First-principles data

a single Al adatom on bare anatase TiO2(101)
functional: r²SCAN+rVV10
distance to the nearest O atom (at the easiest hop's saddle): 1.75 Å
height above the clean surface's outermost atom (at the easiest hop's saddle): 1.69 Å
Bader charge (at the easiest hop's saddle): 0.93 e
magnitude of its Hirshfeld spin moment (at the easiest hop's saddle): 0.00 μB